Computed values

monoclinic Cd<sub>3</sub>Sn<sub>2</sub>Se<sub>3</sub>TeS in No. 8, keeping the Cd<sub>3</sub>Zn<sub>2</sub>Se<sub>3</sub>TeS lattice / r2SCAN / electron effective mass 0.25 m_e
monoclinic CdAl<sub>4</sub>SbAs<sub>3</sub>Se in No. 6, +0.75% (100) biaxial strain / HSE06 / electron effective mass 0.13 m_e
rhombohedral Y<sub>6</sub>UO<sub>12</sub> in No. 148 / HISS (remark: doubtful) / electron effective mass 9.02 m_e
cubic Sn<sub>3</sub>P<sub>4</sub> in No. 215, +0.8% (111) biaxial strain / PBEsol / electron effective mass 0.30 m_e
triclinic C<sub>11</sub>H<sub>13</sub>ClN<sub>2</sub>O in No. 2, +1.5% strain along [100], no Poisson relaxation / r²SCAN+D3(BJ) (remark: doubtful) / electron effective mass 5.00 m_e
paratellurite (TeO<sub>2</sub>) / SCAN+rVV10 / electron effective mass 0.94 m_e
triclinic C<sub>2</sub>H<sub>18</sub>CdN<sub>2</sub>O<sub>12</sub>S<sub>2</sub> in No. 2, at p = 1.5 GPa / rVV10 / electron effective mass 0.81 m_e
tetragonal AgCa<sub>2</sub>GaTe<sub>4</sub> in No. 121 / r2SCAN / electron effective mass 0.22 m_e
monoclinic SnSSe in No. 6 / rev-vdW-DF2 (remark: doubtful) / electron effective mass 0.56 m_e
orthorhombic PbCd<sub>4</sub>Se<sub>5</sub> in No. 44 / mTASK / electron effective mass 0.46 m_e
Y4GaAlN6 in C2/m, on the lattice of Y4GaScN6 / PBEsol / electron effective mass 0.32 m_e
monoclinic MgZnMo<sub>2</sub>O<sub>8</sub> in No. 3, strained +2.25% in shear between [010] and [001] / PBEsol / electron effective mass 1.42 m_e
PbZnTe2 in I-42d / r2SCAN / electron effective mass 0.43 m_e
monoclinic Sr<sub>2</sub>ZrHfO<sub>6</sub> in No. 14 / r2SCAN / electron effective mass 0.68 m_e
orthorhombic C<sub>3</sub>H<sub>3</sub>BrO<sub>2</sub> in No. 36, at p = 1 GPa / vdW-DF-C09 (remark: doubtful) / electron effective mass 4.24 m_e
Ir2Sn2SeS in Pc, +2.4% biaxial strain in the (010) plane / HSE06 / electron effective mass 2.29 m_e
rhombohedral Mg<sub>7</sub>S<sub>5</sub>Se<sub>2</sub> in No. 166 / r2SCAN / electron effective mass 0.34 m_e
Cd3AsCl3 in Pm / PBEsol / electron effective mass 0.17 m_e
monoclinic BaCaSeTe in No. 8 / r2SCAN / electron effective mass 0.39 m_e
tetragonal Ag<sub>2</sub>AlGaS<sub>4</sub> in No. 82 / PBEsol / electron effective mass 0.18 m_e
rhombohedral MgGeN<sub>2</sub> in No. 166 / r2SCAN / electron effective mass 0.21 m_e
trigonal Ca<sub>2</sub>MgO<sub>3</sub> in No. 164 / PBEsol+D3(BJ) / electron effective mass 0.64 m_e
monoclinic C<sub>4</sub>H<sub>4</sub>Cl<sub>2</sub>HgN<sub>2</sub>O in No. 14, at p = 6 GPa / SCAN+rVV10 / electron effective mass 1.38 m_e
monoclinic GaAl<sub>5</sub>P<sub>4</sub>As<sub>2</sub> in No. 8 / LDA (remark: doubtful) / electron effective mass 0.22 m_e